DFT (r2SCAN) predicts that a (10-14) slab of 57R-CSi (terminated by Si (out of Si2C) over a half-occupied layer of C, Si (out of SiC2), C, a half-occupied layer of Si4C4, Si, CSi, C (out of CSi), Si (out of CSi), C, Si3C4 (out of Si4C4) and Si, from the bulk band edges) has a valence band maximum below the vacuum level of 5.68 eV. Measurements on CSi (phase not stated) find an ionisation energy of 6.46 eV (p-type; sum of electron affinity and band gap).